rev-vdW-DF2 run on atomic Cl adsorbed on Si-terminated PtSi(011) (axes b < a < c) precovered with 7.6 Pt per nm², 1.58 nm² cell (remark: the surface itself rearranges; the layer has a lower arrangement that the search missed) finished: d_min(Cl–Si), adsorbate Cl to surface Si = 2.07 Å